Computed values

β-Si₃N₄(0001) slab covered with 6.0 F/nm² and 6.0 NH/nm², etch step (*N)2(*NH)SiF + COF2(g) → (*N)2SiF2 + *NH(COF) (COF2 breaking the Si-N back bond (to *NH)), periodic slab with a lateral area of 1.50 nm²; r2SCAN+rVV10 (remark: charges from the smooth valence density); Bader charge of the reacting Si atom at the transition state 3.16 e; Bader charge of the reacting N atom at the transition state -1.67 e; Bader charge of the reacting C atom at the transition state 2.12 e; Bader charge of the reacting F atom at the transition state -0.67 e
SiO₂(101) (α-cristobalite, 4.9 single silanols/nm²), reaction O-SiCl3* + H2O2 → O-SiCl2(OOH)* + HCl (co-reactant's ligand exchange; following O-H* + SiCl4 → O-SiCl3* + HCl; the grafted Si is bonded to one O of the surface), periodic cell with a 1.63 nm² cross section; r2SCAN+rVV10 (remark: charges from the smooth valence density); Bader charge of the reacting Si atom at the transition state 3.02 e; Bader charge of the reacting Cl atom at the transition state -0.69 e